BaMnSe3 in P63/mmc, no. 194 was studied in HSE, where its calculated bandgap equals 0.0 eV.

BaNd2PtO5 in P4/mbm, no. 127 was studied in GW (G0W0 from r²SCAN) (remark: 4f levels left out), where its calculated bandgap equals 4.0 eV.

Li5SbS3I2 in Pnnm, no. 58 was studied in HSE, where its calculated bandgap equals 3.4 eV.

Within r²SCAN, La3MgAl2O9 in P-3m1 is found to have a calculated bandgap of 0.0 eV.

Within HSE, BaLa3S4 in P63/mmc, no. 194 is found to have a calculated bandgap of 0.0 eV.

Within HSE, C10H8AgN2O10V4 in P-1, no. 2 is found to have a calculated bandgap of 0.0 eV.

ScPd2Si2 in Cmc21 was studied in r²SCAN, where its calculated bandgap equals 0.0 eV.

CsPuO4 in P21/c, no. 14 was studied in HSE, where its calculated bandgap equals 3.2 eV.

Experimentally, Pb4Ga4GeS12 (P-421c) has a band gap of 2.35 eV (tetragonal, approximate). Within HSE, Pb4Ga4GeS12 in P-421c, no. 114 is found to have a calculated bandgap of 3.1 eV.

In experiments on Au5Sn (R32), the band gap is 0 eV (a metal, no gap). Au5Sn in Cmmm was studied in r²SCAN, where its calculated bandgap equals 0.0 eV.

Within HSE, K3NaOs2O8 in P-3m1, no. 164 is found to have a calculated bandgap of 2.5 eV.

Within HSE, Sr3Cu2TaO9 in P-3m1 is found to have a calculated bandgap of 0.0 eV.

Within GW (G0W0 from r²SCAN), MgZnSi2P4 in I-4, no. 82 is found to have a calculated bandgap of 2.2 eV.

Within HSE, europium polonide in Fm-3m, no. 225 is found to have a calculated bandgap of 0.8 eV.

BaLaCuRuO6 in I-4, no. 82 was studied in r²SCAN+U, where its calculated bandgap equals 0.7 eV.

alpha-ADN ((NH4)(N3O4)) was studied in r²SCAN+rVV10, where its calculated bandgap equals 3.1 eV.